HSE06@PBE gives a neutral N interstitial in wurtzite AlN [P63mc] (48-atom cell) a calculated largest spacing between adjacent energy levels near the Fermi level of 2.196 eV, a calculated energy separation between the highest filled and lowest empty states of 2.050 eV, a net spin magnetisation per cell of 1 Bohr magnetons and a largest on-site spin moment of 0.207 Bohr magnetons. When undoped AlN (wurtzite, P63mc) is measured, the band gap is 6.2 eV (298 K).